Simulation summary

Task: estimate the RPBE//rev-vdW-DF2 result for RuO<sub>2</sub> on the (10-15) surface of ruthenium (remark: the same calculation in rev-vdW-DF2 missed its lab check on binding energies).
Answer: free energy of adsorption with harmonic vibrational contributions at 200 °C and 10 Pa -3.79 eV, free energy of adsorption with harmonic vibrational contributions at 300 °C and 10 Pa -3.51 eV and free energy of adsorption with harmonic vibrational contributions at 400 °C and 10 Pa -3.24 eV

Q: What does rev-vdW-DF2 give for Cl loss from SiCl<sub>3</sub>N(C(CH<sub>3</sub>)(NCH(CH<sub>3</sub>)<sub>2</sub>))(CH(CH<sub>3</sub>)<sub>2</sub>)* to give SiCl<sub>2</sub>N(C(CH<sub>3</sub>)(NCH(CH<sub>3</sub>)<sub>2</sub>))(CH(CH<sub>3</sub>)<sub>2</sub>)* + Cl* on CoSi(100) (Co/Si-terminated) (remark: not checked against measurements; a lower, chelated state may have been missed)?
A: The reaction energy E<sub>rxn</sub>, non-interacting separate adsorbates is -1.84 eV.

Task: estimate the rev-vdW-DF2 result for Ru in place of one Nb atom 2.2 Å below the Nb(110) surface.
Answer: Ru height above the topmost atoms of the clean surface -2.27 Å, off-site relaxation distance of ruthenium 0.03 Å, closest ruthenium–niobium contact distance 2.71 Å, net Bader charge of Ru -1.19 e and maximum host-atom displacement 0.10 Å

Task: estimate the ωB97X-D3(BJ) result for gaseous TaBr5⁻ (doublet, anion of: tantalum pentabromide).
Answer: zero-point vibrational energy (ZPVE) 0.103 eV, min. harmonic vib. freq. 14 cm-1 and highest vibrational frequency in the harmonic approximation 269 cm-1

Q: What does optB88-vdW//rev-vdW-DF2 give for the reaction SiO* → O* + Si* on Mo(110) (remark: the same calculation in rev-vdW-DF2 missed its lab check)?
A: The barrier height from the adsorbed reactant to the transition state is 0.09 eV and the saddle-point energy with respect to the gaseous reactant is -3.16 eV.

Task: estimate the PBEsol on rescaled r²SCAN geometries result for a free-standing 0.5 nm thick (010) film of NiSi (space group Pnma) (3 atomic layers) (remark: this method missed its lab check on elements' work functions).
Answer: work function 4.70 eV

Q: What does r2SCAN give for an O atom (bonded to 2 In and 2 Zn; to 2 In and 1 Zn without the defect; 3.69 Å from the defect) at interstitial H (charge +1; as a hydroxyl; nearest metals In at 2.6 Å, In at 2.6 Å, In at 2.7 Å, Ga at 2.8 Å and Ga at 2.8 Å) in low-density amorphous InGaZnO<sub>4</sub> (5.53 g/cm³) (remark: not checked against measurements; a learned potential made the glass; includes a lasting rearrangement of the glass; without the cell's charged background, about 0.2 eV higher per unit of positive charge; with the core hole its sign may differ)?
A: The initial-state oxygen 1s core-electron binding energy minus its mean value in the film without defects is 0.16 eV and the O 1s binding energy shift in the initial-state approximation, relative to the same atom without the defect is 0.23 eV.

Q: What does HSE06//r²SCAN+rVV10 give for the removal of one surface atom as SiF4(g) on F-containing a-SiO<sub>2</sub> after O → 2 F exchange at 4.1 O/nm² (rearranged structure) (cell area 1.45 nm²) (remark: not checked against measurements; a rebuilt layer, which a real surface needn't reach; an upper bound; one patch of a glass that a learned potential made)?
A: The removal energy at the easiest site found, with any ligands taken from the surface is 0.57 eV.

Q: What does PBE0-D3(BJ)//ωB97X-D3(BJ) give for gas-phase dissociative attachment (e + NHBr → H + NBr⁻, anion made up of weakly associated fragments) (remark: not checked against measurements)?
A: The minimum energy thermochemically required for the reaction at 0 K is 2.25 eV.

Task: estimate the r2SCAN result for the O vacancy in cubic yttrium oxide (space group Ia-3) (overall spin moment 1 μB when the defect charge is +1, 0 μB when it is 0).
Answer: ΔQ in the one-dimensional configuration coordinate diagram (+1/0) 1.66 amu^½ Å and largest shift in atomic position between the relaxed +1 and 0 charge states 0.08 Å

Q: What does PBEsol + Boltzmann transport give for cubic zirconium trialuminide (remark: the same calculation in r2SCAN missed its lab check)?
A: The EMFP at 295 K (ρλ product / phonon-limited resistivity) is 10.4 nm and the electronic mean free path at 295 K, weighted by contribution to the current is 11.0 nm.

Task: estimate the optB88-vdW//rev-vdW-DF2 result for Al(N(CH<sub>3</sub>)<sub>2</sub>)Cl* → Al(N(CH<sub>3</sub>)<sub>2</sub>)* + Cl* on the Al/Sc-terminated Al<sub>3</sub>Sc(111) surface (remark: the same calculation in rev-vdW-DF2 missed its lab check).
Answer: barrier height from the adsorbed reactant to the transition state 0.48 eV

Q: What does r2SCAN give for Mg_In with added H near the a-HfO<sub>2</sub>/a-In<sub>2</sub>O<sub>3</sub> interface (3.0 Å from interface 1 on the amorphous In<sub>2</sub>O<sub>3</sub> side) (remark: one site in one model; includes a wider rearrangement of the stack; not checked against measurements)?
A: The E<sub>b</sub>(H) referenced to H interstitial 4.9 Å inside a-In<sub>2</sub>O<sub>3</sub>, bound > 0, E<sub>F</sub> = midgap of a-In<sub>2</sub>O<sub>3</sub> is 0.26 eV.

Q: What does r2SCAN give for a Si dangling bond (backed by three Si) with added H near the interface of SiO2 on Si(001) (model 3) (0.9 Å on the silicon side of interface no. 2) (remark: one site in one model; a lower structure may be missing; the same calculation in HSE06 missed its lab check)?
A: The binding energy (positive = bound) relative to interstitial H located 8.3 Å into the Si, with the Fermi level at the Si valence band maximum is 2.12 eV, the hydrogen binding energy relative to its interstitial position 8.3 Å into the silicon (Fermi energy at the centre of the Si band gap, positive if favourable) is 2.50 eV and the BE vs. interstitial H at depth 8.3 Å in Si (E<sub>F</sub> at Si CB edge, positive = bound) is 2.36 eV.

Q: What does ωB97M-V/SMD//B3LYP-D4 with no outer waters give for [PtCl2(H2O)2](aq) (S = 0 state in square-planar geometry)?
A: The Wiberg bond order of the Pt–Cl bond is 0.58 and the Pt–O(H2O) WBI is 0.28.

Q: What does transition-state theory on rev-vdW-DF2//r²SCAN+rVV10 give for the reaction Si-H* + HfI4 → Si-HfI3* + HI (ligand exchange on a hydrogen-ended surface) on H-passivated Si(100)-(2×1), each dimer atom bonded to one H (surface supercell of 1.18 nm²) (remark: not checked against measurements)?
A: The log10(rate/s⁻¹) per free site from the gas at 1 Torr, 100 °C is -15.6, the log10(rate/s⁻¹) per free site from the gas at 1 Torr, 200 °C is -12.1, the log10(rate/s⁻¹) per free site from the gas at 1 Torr, 300 °C is -9.8, the log10(rate/s⁻¹) per free site from the gas at 1 Torr, 400 °C is -8.2, the log k (base 10, s⁻¹) referenced to the adsorbed state, T = 100 °C is -8.1 and the log k (base 10, s⁻¹) referenced to the adsorbed state, T = 200 °C is -3.6.

Q: What does ωB97M-V/SMD//B3LYP-D4 give for the second intermediate in the aqueous cleavage of the V-O bond of VO(OH)2-OVO(OH)2 (a cluster model of V2O5) by HF with H3O⁺ (3 further explicit waters, etchant at 1 mol/L, its parts already together, a path on which the metal first binds the new group; at this point: with the bond whole and a new group other than water on the metal)?
A: The Wiberg bond order between the central V and the leaving O is 0.34, the IAO partial charge of the central V is 1.48 e, the IAO partial charge of the leaving oxygen atom is -0.74 e and the new-bond V–F Wiberg index is 0.62.

Q: What does HSE06 on r²SCAN+rVV10 geometries give for a free-standing HfO<sub>2</sub> slab (parent phase: monoclinic P21/c, orientation: (110), cation layers: 4) (pristine surface) (remark: not checked against measurements)?
A: The γ<sub>surf</sub> (mean of both faces) is 1.4 J/m², the energy with respect to the bulk monoclinic (P21/c) phase is 851.5 meV per cation and the unsigned vacuum potential jump ΔV<sub>vac</sub> between opposite faces is 0.00 eV.

Task: estimate the CCSD(T)//ωB97X-D3(BJ) result for the reaction Mn(O<sub>2</sub>CH)(g) → Mn(g) + O<sub>2</sub>CH(g) (remark: not checked against measurements).
Answer: BDE at 0 K 3.95 eV

Q: What does r²SCAN ΔSCF on r²SCAN+rVV10 geometries give for a C atom (bonded to 3 H and I) of intact adsorbed CH3I on pristine copper (111) substrate (at a coverage of 1.14/nm²) (remark: its lab check passed, but had no case like this)?
A: The binding energy of the C 1s photoemission line (zero at the Fermi level, calibrated using one measured line) is 284.27 eV.

Q: What does r2SCAN give for an O atom (bonded to 4 In; 3.27 Å from the defect) at an O vacancy holding one H (charge -1; as H on metal; the missing O was bonded to 1 In, 1 Ga and 1 Zn; nearest metals Zn at 1.9 Å, In at 2.2 Å, Ga at 2.4 Å, Ga at 3.0 Å and Ga at 3.4 Å) in amorphous InGaZnO_x (In/Ga/Zn molar ratio 2/1/1) (remark: such values missed their lab check; a learned potential made the glass; metals trap two of the electrons, and in HSE06 such forms are almost never as stable as charge +1; includes a lasting rearrangement of the glass)?
A: The ¹⁷O NMR quadrupolar coupling parameter C_Q is -1.56 MHz and the asymmetry η<sub>Q</sub> of the quadrupole coupling tensor is 0.38.

Q: What does RPBE give for fluorine interstitial at an ⟨a⟩ edge dislocation with {10-10} glide plane in cobalt (Co) (space group P6<sub>3</sub>/mmc) (b = 1/3⟨11-20⟩, ξ ∥ [0001], gliding on (1-100), periodic images of the defect 8.2 Å apart along the line)?
A: The nearest-neighbor distance of F at the dislocation core is 2.11 Å, the Hirshfeld magnetic moment of F at the dislocation core is 0.11 Bohr magnetons, the distance of the lowest-energy site from the dislocation core centre is 1.3 Å and the excess Voronoi volume of the lowest-energy site, evaluated in the undecorated dislocation core is 5.4 %.

Q: What does B2GP-PLYP-D3(BJ)//ωB97X-D3(BJ) give for the gas-phase dissociative ionization e⁻ + InH(NMe3) → In(NMe3) + H⁺ + 2 e⁻ (remark: not checked against measurements)?
A: The minimum energy thermochemically required for the reaction at 0 K is 16.08 eV.

Task: estimate the r²SCAN+rVV10 result for polar orthorhombic (Pca21) HfO2 with Sr on 6.25% of the cation sites and compensating vacancies on 3.12% of the O sites ((111) film at -2% biaxial strain, one quasi-random Hf30Sr2O62 cell, single domain, axis 1 the long one and 3 along the polarization as counted from fluorite).
Answer: frozen-ion piezoelectric constant e33 0.53 C/m2, piezoelectric tensor component e33, internal-displacement contribution -2.36 C/m2 and clamped-ion C33 454 GPa